Simulation summary

When OH-covered Rh(100) (1.16 nm² cell) is calculated with rev-vdW-DF2, the integral formation energy per adsorbate at 0.9 nm⁻², H<sub>2</sub>O(g)/H<sub>2</sub>(g) references is -0.31 eV, the integral formation energy per adsorbate at 3.4 nm⁻², H<sub>2</sub>O(g)/H<sub>2</sub>(g) references is -0.55 eV, the integral formation energy per adsorbate at 6.9 nm⁻², H<sub>2</sub>O(g)/H<sub>2</sub>(g) references is -0.54 eV, the integral formation energy per adsorbate at 10.3 nm⁻², H<sub>2</sub>O(g)/H<sub>2</sub>(g) references is -0.32 eV, the integral formation energy per adsorbate at 12.0 nm⁻², H<sub>2</sub>O(g)/H<sub>2</sub>(g) references is -0.24 eV and the integral formation energy per adsorbate at 13.8 nm⁻², H<sub>2</sub>O(g)/H<sub>2</sub>(g) references is -0.17 eV.

When an adlayer of atomic N on Al/Cu-terminated θ-CuAl<sub>2</sub>(101) (1.41 nm² cell) is calculated with r²SCAN+rVV10//rev-vdW-DF2 (remark: not checked against measurements; the surface itself rearranges; at best metastable in rev-vdW-DF2; lies above a mixture of thinner and denser layers in rev-vdW-DF2), the E<sub>f</sub> per adsorbate at 2.1 nm⁻² (average, referenced to N<sub>2</sub>(g)) is -1.15 eV.